Calculated properties

Q: What does ωB97M-V//ωB97X-D3(BJ) give for an intermediate in the gas-phase ligand-exchange reaction VCl4 + AlH(CH3)2 → VHCl3 + Al(CH3)2Cl (doublet, old and new bonds simultaneously present) (remark: not checked against measurements)?
A: The ΔH_298 with respect to the isolated reactants is -97.9 kJ/mol.